Simulation summary

r2SCAN meta-GGA run on Ba₂Sr₆Mg [No. 187] finished: nearest-neighbour Sr–Mg distance = 3.63 angstrom, distance between nearest strontium atoms = 4.05 angstrom, distance between nearest barium atoms = 4.33 angstrom
r2SCAN meta-GGA run on WRh₆Sb [No. 123] finished: W 5d orbital occupancy per atom = 4.6, occupied W 5d band centre relative to EF = -3.72 eV, Rh 4d orbital occupancy per atom = 8.2, occupied Rh 4d band centre relative to EF = -3.08 eV, Sb 5s orbital occupancy per atom = 1.5, occupied Sb 5s band centre relative to EF = -10.55 eV
r2SCAN meta-GGA run on Cu2Au5Ga [I4/mmm] finished: imaginary part of the interband dielectric function at 0.5 eV = 107, imaginary part of the interband dielectric function at 0.75 eV = 67, imaginary part of the interband dielectric function at 1 eV = 26, imaginary part of the interband dielectric function at 1.25 eV = 14, imaginary part of the interband dielectric function at 1.5 eV = 12, imaginary part of the interband dielectric function at 2 eV = 10
r2SCAN+rVV10 shifted to the HSE06 gap run on KPb₂SbCl₈ [No. 10] finished: direct absorption onset at α = 1 μm⁻¹ = 3.51 eV, theoretical absorption edge offset above Eg = 0.41 eV, direct absorption onset at α = 10 μm⁻¹ = 3.62 eV, α_dir(589 nm) = 0.00 per μm, limiting efficiency of a 0.5-micrometre-thick solar cell based on the direct absorption spectrum = 1.0 %